Simulation summary

## crystalline NbZrC2 gate electrode on HfSiO4, with 4.5 interfacial O atoms per nm²
DFT (r2SCAN) results
remark: a learned potential made the glass
work function of the parted electrode: 4.558 eV

## crystalline TiN gate electrode on Al2O3, with 7 interfacial O atoms per nm²
DFT (r2SCAN) results
remark: a learned potential made the glass
work function of the parted electrode: 5.687 eV

## crystalline Ta3Pb gate electrode on ZrO2
DFT (r2SCAN) results
remark: a learned potential made the glass
work function of the parted electrode: 3.892 eV
unrelaxed work of separation: 2.445 J/m²

## crystalline Ti3ZrC4 gate electrode on HfO2
DFT (r2SCAN) results
remark: a learned potential made the glass
work function of the parted electrode: 4.118 eV
unrelaxed work of separation: 1.725 J/m²

## crystalline PdRu gate electrode on Al2O3, with 4.5 interfacial O atoms per nm²
DFT (r2SCAN) results
remark: a learned potential made the glass
work function of the parted electrode: 5.911 eV
unrelaxed work of separation: 1.730 J/m²

## crystalline Zr3Ti gate electrode on Al2O3, with 2 interfacial O atoms per nm²
DFT (r2SCAN) results
remark: a learned potential made the glass
work function of the parted electrode: 3.672 eV
unrelaxed work of separation: 3.149 J/m²

## crystalline Ag3Ta on amorphous ZrO2 with 7 O/nm² between them
DFT (r2SCAN) results
remark: a learned potential made the glass
work function of the parted electrode: 5.877 eV
unrelaxed work of separation: 4.724 J/m²

## largely disordered Sc3Ti gate electrode on ZrO2, with 4.5 interfacial O atoms per nm²
DFT (r2SCAN) results
remark: a learned potential made the glass
work function of the parted electrode: 3.211 eV

## La3Fe on amorphous ZrO2
DFT (r2SCAN) results
remark: a learned potential made the glass
work function of the parted electrode: 2.708 eV

## crystalline Hf3MoN4 gate electrode on Al2O3
DFT (r2SCAN) results
remark: a learned potential made the glass
work function of the parted electrode: 4.470 eV
unrelaxed work of separation: 1.091 J/m²

## crystalline Zr3TiN4 on amorphous Al2O3 with 7 O/nm² between them
DFT (r2SCAN) results
remark: a learned potential made the glass
work function of the parted electrode: 5.186 eV

## crystalline CuPt gate electrode on Al2O3, with 2 interfacial O atoms per nm²
DFT (r2SCAN) results
remark: a learned potential made the glass
work function of the parted electrode: 5.923 eV
unrelaxed work of separation: 1.710 J/m²

## largely disordered TlW gate electrode on HfO2, with 2 interfacial O atoms per nm²
DFT (r2SCAN) results
remark: a learned potential made the glass
work function of the parted electrode: 4.433 eV
unrelaxed work of separation: 1.957 J/m²

## Mo3Ir gate electrode on Al2O3
DFT (r2SCAN) results
remark: a learned potential made the glass
work function of the parted electrode: 4.070 eV
unrelaxed work of separation: 2.336 J/m²

## MgPt gate electrode on Al2O3
DFT (r2SCAN) results
remark: a learned potential made the glass
work function of the parted electrode: 3.433 eV
unrelaxed work of separation: 1.952 J/m²

## crystalline Al gate electrode on ZrO2
DFT (r2SCAN) results
remark: a learned potential made the glass
work function of the parted electrode: 4.173 eV
unrelaxed work of separation: 2.433 J/m²

## largely disordered NiSr gate electrode on HfSiO4, with 7 interfacial O atoms per nm²
DFT (r2SCAN) results
remark: a learned potential made the glass
work function of the parted electrode: 2.557 eV

## crystalline Hf3AlC4 gate electrode on Al2O3, with 7 interfacial O atoms per nm²
DFT (r2SCAN) results
remark: a learned potential made the glass
work function of the parted electrode: 4.871 eV

## crystalline Nb3Re gate electrode on ZrO2, with 4.5 interfacial O atoms per nm²
DFT (r2SCAN) results
remark: a learned potential made the glass
work function of the parted electrode: 4.946 eV
unrelaxed work of separation: 3.348 J/m²

## Re3Nb gate electrode on HfSiO4
DFT (r2SCAN) results
remark: a learned potential made the glass
work function of the parted electrode: 3.734 eV
unrelaxed work of separation: 1.966 J/m²

## crystalline Ti3W gate electrode on HfO2, with 2 interfacial O atoms per nm²
DFT (r2SCAN) results
remark: a learned potential made the glass
work function of the parted electrode: 4.176 eV
unrelaxed work of separation: 3.986 J/m²

## largely disordered Hf3Be on amorphous HfO2 with 4.5 O/nm² between them
DFT (r2SCAN) results
remark: a learned potential made the glass
work function of the parted electrode: 3.593 eV

## crystalline IrNi gate electrode on HfO2
DFT (r2SCAN) results
remark: a learned potential made the glass
work function of the parted electrode: 5.342 eV
unrelaxed work of separation: 1.514 J/m²

## crystalline NiW gate electrode on HfO2, with 7 interfacial O atoms per nm²
DFT (r2SCAN) results
remark: a learned potential made the glass
work function of the parted electrode: 5.458 eV
unrelaxed work of separation: 2.071 J/m²